| Formula | System | Functional | Result |
|---|---|---|---|
| gaseous SiHF2Cl⁺ | doublet, cation of: chlorodifluorosilane | ωB97X-D3(BJ) | unpaired spin population on each fluorine from Hirshfeld analysis 0.01; Hirshfeld ρ_s(Cl) 0.96 |
| gaseous HfMeF3⁻ | doublet, anion of: trifluoro(methyl)hafnium | ωB97X-D3(BJ) | unpaired spin population on each fluorine from Hirshfeld analysis 0.02 |
| gaseous RuMeF3⁻ | quartet, anion of: trifluoro(methyl)ruthenium | ωB97X-D3(BJ) | unpaired spin population on each fluorine from Hirshfeld analysis 0.13 |